Simulation summary

| crystal | symmetry | theory | result |
|---|---|---|---|
| rhombohedral DyHIBr | #160 | r²SCAN+rVV10 | electron DOS effective mass 4.4 m0; N_c at 300 K 2.3e+20 cm⁻³; gap to the next-higher conduction band 0.43 eV; effective mass of a hole (m*_h) 0.98 m0; hole DOS mass m_dh 2.3 m0; effective density of states for holes at T = 300 K 8.5e+19 cm⁻³ |
| tetragonal CrHfTaO6 | #102 | r²SCAN+U | electron DOS effective mass 1.4 m0; N_c at 300 K 4.2e+19 cm⁻³; CB1–CB2 separation within the CBM spin channel 0.32 eV; effective mass of a hole (m*_h) 7.0 m0; hole DOS mass m_dh 10 m0; effective density of states for holes at T = 300 K 8.3e+20 cm⁻³ |